Simulation summary

compound  symmetry  case  experimental value  theory  remark  result
(100)-oriented costibite CoSbS surface  -  8.9 Å film  -  GGA-PBE  -  electron work function 4.76 eV
NiHf₄P  P4/mcc  -  -  GGA-PBEsol  -  DOS near EF (about ±0.4 eV) 0.814 states/eV per atom
SnSi3  R-3m  Al substituting for Sn, 1 in 8  -  LDA  -  DOS near EF (about ±0.4 eV) 0.098 states/eV per atom
ordered Mg₀.₇₅Cd₀.₂₅O  P4̄3m  -  -  LDA  doubtful: it includes the strain energy of another functional's geometry  E_form -2.29 eV per atom
ordered Al₀.₇₅In₀.₂₅P  P4̄3m  -  -  GGA-PBE  -  calculated largest spacing between adjacent energy levels near the Fermi level 1.754 eV; calculated energy gap between occupied and unoccupied states 1.754 eV
ordered Zn₀.₅Cd₀.₅Sc₂O₄  R3m  -  -  GGA-PBE  -  electron effective mass 0.53 mₑ
HfSeTe  P3m1  ultrathin sheet, 1 layer  -  PBE+D3(BJ)  -  electron work function 4.72 eV
In2Al3As5  Imm2  -  -  PET-OMAD-S+D3(BJ) (machine-learned potential)  -  θD from the mean sound velocity 290.3 K
PtLaSb  F4̄3m  Sn_{Sb} center, 1 in 8  -  GGA-PBEsol  -  lattice parameter a 6.772 Å; avg. dopant–NN distance (4 neighbors) 2.909 Å; relative change in mean atomic volume 0.338 %
Nb₂TaP₃  Cc  -  -  GGA-PBEsol  -  lowest zone-centre optic mode frequency (negative when imaginary) 129.9 cm-1
BiSbTe3  R3m  sheet, 1 layer  -  PBE+D3(BJ)  doubtful  electron affinity χ 4.26 eV
ReMoS₄  Pm  ultrathin sheet, 4 layers  -  r2SCAN+D3(BJ)-ATM  -  cleaving energy 0.34 J m-2
HfSi₅C₄Ge₂  Pmm2  -  -  LAK  -  DOS near EF (about ±0.4 eV) 0.150 states/eV per atom
(111)-oriented cubic Li₂S surface  -  16.5 Å film  -  HSE03  -  calculated bandgap energy 4.20 eV
(0001)-oriented Ni₃Hf surface  P6₃/mmc  12.9 Å film  -  r²SCAN  doubtful  DOS near EF (about ±0.2 eV) 0.366 states/eV per atom
Cs2Se3  Cmc21  -  -  GGA-PBEsol  -  E_form -0.84 eV per atom
HgZn2SeTe2  P3m1  (11-20) surface, 6.4 Å film  -  GGA-PBE  -  electron affinity χ 3.39 eV
(001)-oriented NbYO₄ surface  P2/c  10.6 Å film  bulk NbYO4 (C2/c): band gap = 4.1 eV  HSE06@PBE  -  calculated Eg (direct) 5.521 eV
(112̄0)-oriented BiNi₂Y₂Sb surface  R3m  6.7 Å film  -  LDA  -  calculated bandgap energy 0.00 eV
Hf₂N₂O  I4/mmm  V_{Hf}⁰ center, 25-atom cell, from the pure elements  -  GGA-PBE  doubtful: it includes the strain energy of another functional's geometry  formation energy 13.36 eV
ordered W₀.₅Mo₀.₅S₂  C2/m  ultrathin sheet, 1 layer  -  PBE+D3(BJ)  -  mean NN distance 2.405 Å; geometric thickness (center to center of the outermost atoms) 3.145 Å; lattice parameter a 3.156 Å; cell length b 5.467 Å
GeSi5  P2/m  neutral H interstitial, 24-atom cell, Si-rich  -  r²SCAN  doubtful: it includes the strain energy of another functional's geometry  formation energy 1.51 eV
1T-TiSe2  P-3m1  sheet, 1 layer  -  PBE+D3(BJ)  -  mean NN distance 2.549 Å; geometric thickness (center to center of the outermost atoms) 3.140 Å; lattice parameter a 3.479 Å
cubic GaMo₄Se₈  -  -  -  LDA  -  highest spin magnetic moment among all atomic sites 0.000 μB
TaZrHfSe₆  -  Sb_{Se} center (next to 2 Ta and 1 Zr) in a sheet, 1 in 18  -  PW91  doubtful: it includes the strain energy of another functional's geometry  ΔE_sub 1.90 eV
C14 Al₂Hf  P6₃/mmc  Sc_{Hf} center, 1 in 12  -  GGA-PBEsol  -  lattice parameter a 5.213 Å; c 8.656 Å; avg. dopant–NN distance (16 neighbors) 3.115 Å; relative change in mean atomic volume 0.339 %
ordered Ga₀.₅Al₀.₅BN₂  Cm  Mg_{Ga} center, 1 in 4  -  PBE+D3(BJ)  -  calculated largest spacing between adjacent energy levels near the Fermi level 3.829 eV; calculated energy gap between occupied and unoccupied states 0.000 eV
(101)-oriented ordered Mg₂Si₀.₅Ge₀.₅ surface  P4/mmm  3.6 Å film  -  r²SCAN  -  electron affinity χ 2.54 eV
PtTe  R3̄m  Ptᵢ⁰ center, 28-atom cell, Te-rich  -  PET-OMat-S (machine-learned potential)  -  formation energy 1.41 eV
(110)-oriented bcc Au surface  -  4.6 Å film  Au (Fm-3m): mean surface energy = 1.37 J/m² (measurement temperature uncertain)  GGA-PBEsol  -  surface formation energy 1.07 J m-2
rock-salt SrSe  -  -  -  GGA-PBEsol  -  polycrystalline shear modulus in the Voigt-Reuss-Hill approximation 29.21 GPa; E_Hill 72.18 GPa; elastic stiffness constant C11 106.9 GPa; elastic stiffness constant C12 14.71 GPa; elastic stiffness constant C44 21.34 GPa; highest Γ-point phonon frequency of the simulation cell 149.1 cm-1
(100)-oriented Ni₂CoSi₆ surface  I4/mmm  3.8 Å film  -  GGA-PBE  -  mean NN distance 2.278 Å; slab thickness between the outermost nuclei 2.825 Å; shortest interatomic contact 2.218 Å